Compound  Space group  Case  Theory  Remark  Result
rhodium metal  Fm-3m  kink in the [011]-oriented step on the (100) surface, stepped and kinked (29 -5 3) surface, not reconstructed, inter-kink distance = 10.7 Å, terrace width = 9.7 Å, at the Rh site coordinated by 6 atoms within 3.20 Å  PBEsol  -  outward displacement from the bulk site (normal to the vicinal surface) -0.16 Å; mean change in its bond lengths from the bulk -2.9 %; centre of its occupied d states (relative to the Fermi level) -2.21 eV
Ti2AlC  P63/mmc  (0001)-oriented surface, MAX-phase structure, 27.4 Å slab, relaxed in the 1×1 cell, cut between atomic planes 2.28 Å apart, with Ti outermost on one side and Al on the other, on the side cut with Al outermost, for the Ti atom 2.22 Å below the outermost atom  r2SCAN  r2SCAN probably overstates the clean faces' magnetism  outward displacement from the bulk site 0.00 Å; lateral displacement from the bulk site 0.00 Å; Bader charge 1.40 e; shortest Ti-C distance 2.112 Å; atomic magnetic moment 0.00 μB